Simulation summary

r²SCAN molecular dynamics run on F-passivated 2×1 Si(100) surface with each dimer atom capped by a single F, one impact of a neutral 25 eV F atom, straight down the normal, aimed 1.31 Å off the Si atom sitting 2.5 Å below the top and 0.63 Å off the Si atom sitting 3.9 Å below the top, slab at 0 K, depth measured downward from the host's highest atom, negative above (remark: the slab is thin for this impact; one trajectory, not a mean) finished: depth z of the projectile 542.8 fs into the simulation = 3.03 Å